At the hybrid DFT (HSE06) level, aluminum on the hafnium site neighboring scandium on the hafnium site in ordered Hf0.5Zr0.5O2 (#7) (polar orthorhombic phase, Hf and Zr in alternate (001) planes, charge -1, spin 1/2, about C1 symmetry, nucleus: Hf with 7 O at 2.05 to 2.25 Å, 3.65 Å from the atom with the most spin) (remark: this charge is never the stable one; the isotropic part lacks core polarization) shows a ¹⁷⁷Hf principal hyperfine coupling constant (smallest in magnitude) of -5.81 MHz, an intermediate-magnitude principal value of the ¹⁷⁷Hf hyperfine tensor of -6.52 MHz and a largest-magnitude principal value of the ¹⁷⁷Hf hyperfine tensor of -6.59 MHz.
At the hybrid DFT (HSE06) level, tin on the hafnium site neighboring tin on the hafnium site in m-hafnium oxide (charge +1, spin 1/2, about C1 symmetry, nucleus: Hf with 7 O at 2.04 to 2.24 Å, 2.24 Å from the atom with the most spin) (remark: the isotropic part lacks core polarization) shows a ¹⁷⁷Hf principal hyperfine coupling constant (smallest in magnitude) of -13.4 MHz, an intermediate-magnitude principal value of the ¹⁷⁷Hf hyperfine tensor of -14.2 MHz and a largest-magnitude principal value of the ¹⁷⁷Hf hyperfine tensor of -15.9 MHz.
According to hybrid DFT (HSE06), Al on Si's site next to a vacancy of O in HfSiO4 (I41/amd) (charge 0, spin 1/2, about Cs symmetry, nucleus: Hf with 7 O at 2.05 to 2.24 Å, 3.64 Å from the atom with the most spin) (remark: the isotropic part lacks core polarization) has a ¹⁷⁷Hf principal hyperfine coupling constant (smallest in magnitude) of 65.4 MHz, an intermediate-magnitude principal value of the ¹⁷⁷Hf hyperfine tensor of 69.0 MHz and a largest-magnitude principal value of the ¹⁷⁷Hf hyperfine tensor of 94.2 MHz.